At the TPSS level, Pd2InHf in P4/mmm shows a near-Fermi-level density of states (DOS, window half-width ≈ 0.2 eV) of 0.516 states/eV per atom and a Fermi-surface average of v_F of 4.236 10⁵ m/s. According to AM05, bct In (remark: doubtful: the k-mesh, or the interpolation on it, may be too coarse) has a near-Fermi-level density of states (DOS, window half-width ≈ 0.2 eV) of 0.434 states/eV per atom. At the OFR2 level, WPt2In in P4/mmm shows a near-Fermi-level density of states (DOS, window half-width ≈ 0.2 eV) of 0.617 states/eV per atom. According to r2SCAN+SOC, ordered W0.375Mo0.625 in P-4m2 (cell parameters taken from Ta3Mo5) (remark: doubtful: the average over energy may be far from the value at the Fermi level itself, and can even change the other way) has a near-Fermi-level density of states (DOS, window half-width ≈ 0.2 eV) of 0.502 states/eV per atom. According to optPBE-vdW, AuCu5In2 in I4/mmm has a near-Fermi-level density of states (DOS, window half-width ≈ 0.2 eV) of 0.295 states/eV per atom. At the LDA level, MnSn in P6/mmm shows a near-Fermi-level density of states (DOS, window half-width ≈ 0.2 eV) of 0.805 states/eV per atom, a DOS spin polarization near E_F of 4.39 % and a highest spin moment of any atom of 2.027 μ_B. At the MS0 level, RuAl in P4/mmm shows a near-Fermi-level density of states (DOS, window half-width ≈ 0.2 eV) of 0.771 states/eV per atom and a Fermi-surface average of v_F of 5.695 10⁵ m/s. According to HSE06, TiRh2Al3 in P4/mmm has a near-Fermi-level density of states (DOS, window half-width ≈ 0.2 eV) of 0.291 states/eV per atom.